Simulation summary

1. PrCsS₂ (R3̄m), (112̄0) facet, 8.4 Å slab: PBEsol+SOC N(E) within ~0.2 eV of EF 1.668 states/eV per atom, largest atomic spin magnetic moment 1.893 μB
2. K₄H₃F (Pm3̄m), neutral point defect V_K (next to 2 F and 4 H), 32-atom cell, μi = μi(pure element): SevenNet-l3i5 (machine-learned potential) formation enthalpy 1.93 eV
3. HgCu₂GeS₃Te (Cm), (010) facet, 11.9 Å slab: PBEsol surface formation energy 0.43 J m⁻²
4. Sc4AsBi3 (Cmmm): r2SCAN N(E) within ~0.4 eV of EF 0.196 states/eV per atom
5. MoSi2-type Ti2Pd (I4/mmm), V substituting for Pd, 1 in 9: PET-OMat-S (machine-learned potential) energy of substitution 1.61 eV
6. Cu₃Co₃W₂ (R32): LAK calculated VBM–CBM gap 0.00 eV
7. AlTaTi₆C₄ (P6̄m2), neutral point defect V_Ti (site 1 of 3), 48-atom supercell: r2SCAN N(E) within ~0.4 eV of EF 0.483 states/eV per atom
8. MnZr₄ (I4/m), (101) facet, 8.9 Å slab: PBEsol work function Φ 3.23 eV
9. InIr₄Ti₃ (P4/mmm), neutral point defect V_Ti (site 3 of 3), 32-atom supercell: PBEsol N(E) within ~0.4 eV of EF 0.550 states/eV per atom
10. ordered Mg₀.₂Zn₀.₈Sc (P4/mmm), (101) facet, 9.7 Å slab: PBEsol N(E) within ~0.2 eV of EF 1.227 states/eV per atom
11. YAuAgAl (F-43m), neutral Au-on-Al antisite, 32-atom cell, from the pure elements: PET-OMAD-S (machine-learned potential) formation enthalpy 0.00 eV
12. BiSc₂O₂ (I4/mmm): PBEsol E_f -2.64 eV atom⁻¹
13. PdHfSi (Pnma), neutral point defect Hᵢ, 24-atom cell, μi = μi(pure element): PBEsol formation enthalpy 0.14 eV
14. IrTi₃O (I4/mcm), neutral point defect V_Ti (14-fold site), 30-atom cell, μi = μi(pure element): r2SCAN formation enthalpy 1.99 eV
15. ZB GaAs, point defect Ta_Ga, 1 of 16 replaced: PBEsol energy of substitution 2.58 eV
16. VY₂O₅ (C2/c), point defect Fe_V, 1 of 4 replaced: r2SCAN (remark: doubtful: the cell isn't fully relaxed) net spin magnetization integrated over the cell 7 μB, largest atomic spin magnetic moment 3.775 μB
17. Hf2ZnC, (10-10) film, about 8 Å thick (on the ordered crystal's own axes), with Pb for the outermost Zn: LDA+SOC (remark: doubtful) N(E) within ~0.2 eV of EF 0.573 states/eV per atom
18. Co2Ni2IrAl5 (C2/m): r2SCAN N(E) within ~0.4 eV of EF 0.459 states/eV per atom, mixing energy relative to Co₂Ni₃Al₅ and Co₂Ir₃Al₅ in the C2/m structure 4.126 meV/atom
19. Al₄InAg₃La₂ (P4̄m2), neutral point defect V_Ag (5-fold site), 30-atom supercell: LDA N(E) within ~0.4 eV of EF 0.499 states/eV per atom
20. Ni₈Co₄Fe (C2/m), (110) facet, 9.5 Å slab: HISS (remark: doubtful: the run may have ended in a false, metastable or unconverged electronic or spin state) work function Φ 4.06 eV
21. Sc2Ag2SnS6 (C2/m): r2SCAN+rVV10 conduction-band effective mass 0.56 m_e
22. PdRu₂Hf₃ (P4/mmm): HISS calculated VBM–CBM gap 0.00 eV
23. AgCuPd₆Ca₈ (Fmm2): r2SCAN N(E) within ~0.4 eV of EF 0.338 states/eV per atom, mixing energy relative to Ca₄Pd₃Cu and Ca₄Pd₃Ag in the Pmm2 structure 0.860 meV/atom
24. InZrSc (P6₃/mmc): r2SCAN+SOC N(E) within ~0.4 eV of EF 1.137 states/eV per atom
25. CuYbSb (P6₃/mmc): r2SCAN lattice parameter a 4.425 angstrom, length of lattice vector c 7.894 angstrom
26. Bi₃Sr₄Li₄Sb (I4mm): PBEsol E_f -0.89 eV atom⁻¹
27. Ni3Cu2Al5 (Cmmm): PET-OMat-S (machine-learned potential) atomic volume 12.5 Å^3/atom
28. MnCr2GeS6 (R3), neutral H interstitial, 30-atom cell: LDA (remark: doubtful: the moment doesn't fit the electron count, so bands are partly filled on this k-mesh) net spin magnetization integrated over the cell 28.75 μB, largest atomic spin magnetic moment 3.875 μB
29. Sn₆AgBa (P4/mmm): r2SCAN calculated VBM–CBM gap 0.00 eV
30. AgIrCa₂C (P4/mmm), neutral point defect Xeᵢ, 30-atom cell, μi = μi(pure element): r2SCAN formation enthalpy 4.68 eV
31. MnIr3 (P-6m2), (11-20) surface, 6.7 Å film: PBEsol (remark: doubtful) work function Φ 4.74 eV
32. CrNb₃ (Fm3̄m), (110) facet, 11.2 Å slab: LDA (remark: doubtful: it includes the strain energy of another functional's geometry) surface formation energy 2.58 J m⁻²